{"formula": "LaCuAgSn2", "sg": "I-4m2", "xc": "r2SCAN", "4d-projected electron count per Ag site in the occupied bands": 9.8, "occupied Ag 4d band centre relative to EF [eV]": -5.49, "5s-projected electron count per Sn site in the occupied bands": 1.4, "occupied Sn 5s band centre relative to EF [eV]": -7.83, "5p-projected electron count per Sn site in the occupied bands": 3.1, "occupied Sn 5p band centre relative to EF [eV]": -2.83}